PBE+D3 gives A7 Sb ((0001) in-plane biaxial strain of -1%) an E_strain of 2.057 meV atom⁻¹ and a mean in-plane stress σ_∥ (positive = tensile) of -0.980 GPa.